Simulation summary

| Compound | Space group | Method | Energy by which the lowest altermagnetic ordering is favored over its best non-AM competitor [meV per magnetic atom] | Mean altermagnetic spin-splitting energy ⟨ΔE⟩ [eV] | Maximum altermagnetic splitting ΔE_max [eV] |
|---|---|---|---|---|---|
| CoF3 | C2/c | r2SCAN+U | 28.5 | 0.055 | 0.27 |